Simulation summary

DFT-PBEsol run on rutile-type TiO2 with 2 substitutional Y on the Ti sublattice and 1 vacancy on the O sublattice per 8-formula-unit cell, lowest arrangement found, (001) film at 0% biaxial strain, space group Imm2 (remark: not checked against measurements) finished: calculated band gap = 2.57 eV
HISS run on regular Si-Si bond with added H and Cl near the interface of SiO2 on Si(001) (model 2), 1.9 Å into the Si from interface 1 (remark: one site in one model; one charge is only metastable; the same calculation in HSE06 missed its lab check) finished: transition level above valence band of Si (+2/+1) = -0.23 eV, transition level above valence band of Si (+2/0) = -0.86 eV, transition level above valence band of Si (+1/0) = -1.50 eV
DFT-PBEsol run on Cu_3 cluster on the clean α-Al2O3(0001) surface, lowest form found, unreacted with the surface (remark: the same calculation in r2SCAN+rVV10 missed its lab check; the flat form isn't level) finished: binding energy per atom against isolated adatoms (positive if bound) = 1.18 eV, energy to detach one atom as an isolated adatom = 1.28 eV, energy per atom relative to the bulk metal = 1.69 eV, binding energy per atom against free atoms (positive if bound) = 2.38 eV
transition-state theory on HSE06-D3(BJ)//r²SCAN+rVV10 run on Si(100)-(2×1), with one F on each dimer atom, etch step (*Si)SnF3 + HF(g) → *SiH + SnF4(g) (HF breaking the last Sn-Si back bond; once the site has reacted with 2 F2; Sn in place of the reacting Si atom), 1.18 nm² cell (remark: r2SCAN+rVV10 missed its lab check on barriers) finished: log10 of the rate of crossing the barrier in s⁻¹ (from the gas at 1 Torr, per free site, 25 °C) = -25.0, log10 of the rate of crossing the barrier in s⁻¹ (from the gas at 1 Torr, per free site, 250 °C) = -13.2, log10 of the rate of crossing the barrier in s⁻¹ (from the gas at 1 Torr, per free site, 600 °C) = -6.7, log10 of the rate constant of crossing the barrier in s⁻¹ (from the adsorbed state, 25 °C) = -20.2, log10 of the rate constant of crossing the barrier in s⁻¹ (from the adsorbed state, 250 °C) = -6.2, log10 of the rate constant of crossing the barrier in s⁻¹ (from the adsorbed state, 600 °C) = 1.3
LAK run on tetragonal ZrNi2Al5 (I4/mmm) (remark: not checked against measurements) finished: ballistic conductance per area (across the (001) plane) = 0.289 ×10¹⁵ S/m², ballistic conductance per area (across the (100) plane) = 0.513 ×10¹⁵ S/m², ballistic conductance per area (across the (110) plane) = 0.516 ×10¹⁵ S/m², ballistic conductance per area (across the (101) plane) = 0.499 ×10¹⁵ S/m², ballistic conductance per area (across the (111) plane) = 0.509 ×10¹⁵ S/m², ballistic conductance per area (mean over all planes) = 0.444 ×10¹⁵ S/m²
harmonic transition-state theory on RPBE//rev-vdW-DF2 run on SiClI2* dissociation to SiClI* + I* on Si-terminated PtSi(011) (cell axes ordered b < a < c) (remark: a bond is so stretched that an adsorbate may be little more than its pieces; further bonds break past the saddle) finished: log10 of the forward rate constant in s⁻¹ (200 °C) = 11.6, log10 of the forward rate constant in s⁻¹ (300 °C) = 11.8, log10 of the forward rate constant in s⁻¹ (400 °C) = 11.9
r²SCAN-D4//ωB97X-D3(BJ) run on gas-phase ion-pair formation e⁻ + SiH2F(NsBu2) → SiH2(NsBu2)⁺ + F⁻ + e⁻ (remark: not checked against measurements) finished: thermochemical threshold energy at 0 K = 9.24 eV
DFT-r2SCAN run on Mg-doped monoclinic HfO2 (P21/c) with Mg on 3.12% of cation sites and charge-compensating vacancies on 1.56% of O sites, clamped to the polar phase's (111) plane at -2% biaxial strain, in its own lowest orientation, one quasi-random Hf31MgO63 cell (remark: not checked against measurements; the monoclinic phase is strongly distorted) finished: shortest edge of the pseudocubic cell = 5.031 Å, middle edge of the pseudocubic cell = 5.151 Å, longest edge of the pseudocubic cell = 5.351 Å
binary-encounter-Bethe (BEB) theory on Hartree-Fock orbitals with an ωB97M-V threshold run on gaseous InEt2Cl, name: chlorodiethylindium (remark: not checked against measurements) finished: peak total electron-impact ionization cross section = 18.4 Å², electron energy at the peak of the ionization cross section = 74 eV
LAK run on O_i in an Pt(111)/a-SiO2/Pt(111) stack, 2.0 Å from the electrode's outer plane at interface 1, 9.9×10¹³ per cm² (remark: one site in one model; run without spin; not checked against measurements) finished: formation energy at the electrode's Fermi level (against O2 molecules) = -1.59 eV
DFT-r2SCAN run on amorphous InGaZnO4 quenched at 3 K/ps, In atom (bonded to 4 O; to 5 O without the defect; 2.56 Å from the defect) at an O vacancy (charge 0; the missing O was bonded to 1 In, 1 Ga and 2 Zn; nearest metals Ga at 1.7 Å, Zn at 1.7 Å, In at 2.6 Å, Zn at 2.8 Å and Ga at 3.7 Å) (remark: such values missed their lab check, which had only other elements; a learned potential made the glass) finished: quadrupole coupling C_Q of ¹¹⁵In = -267 MHz, field-gradient asymmetry η = 0.55
DFT-r2SCAN run on tetragonal (P42/nmc) ZrO2 with Sn on 37.5% of the cation sites, stress-free, one quasi-random Zr20Sn12O64 cell (remark: not checked against measurements) finished: shortest edge of the pseudocubic cell = 5.082 Å, middle edge of the pseudocubic cell = 5.087 Å, longest edge of the pseudocubic cell = 5.389 Å
RPBE//rev-vdW-DF2 run on reaction Ru(C6H6)(chd)* → Ru(chd)* + C6H6* on Ru(10-15), chd: 1,3-cyclohexadiene (remark: no saddle, as the path falls straight to the products; the top lies below the separated reactants or products) finished: energy of the proposed path's top above the adsorbed reactant = -0.06 eV, energy of the proposed path's top relative to the gas-phase reactant = -1.08 eV
r²SCAN+rVV10 run on 180° ferroelectric domain wall lying in the (10-10) plane of wurtzite ZnSe, the zigzag inversion boundary IDB* (remark: this method missed its lab check) finished: expansion across the wall = 8 pm
PBE0-D3(BJ) run on gas-phase reaction RuBr3 + SiH4 → RuHBr2 + SiH3Br (remark: not checked against measurements) finished: reaction enthalpy at 298 K = -37.0 kJ/mol, reaction entropy at 298 K and 1 bar = 16 J/(mol K)
HSE06 on r²SCAN geometries run on amorphous In-Ga-Zn oxide (In:Ga:Zn = 2:3:1), O atom (bonded to 1 In and 2 Ga; to 2 In and 1 Ga without the defect; 3.11 Å from the defect) at an O vacancy holding one H (charge +1; as H on metal; the missing O was bonded to 1 In, 2 Ga and 1 Zn; nearest metals Ga at 2.0 Å, Ga at 2.2 Å, Zn at 2.2 Å, In at 2.6 Å and Ga at 2.9 Å) (remark: such values missed their lab check; a learned potential made the glass; includes a lasting rearrangement of the glass) finished: quadrupole coupling C_Q of ¹⁷O = 5.00 MHz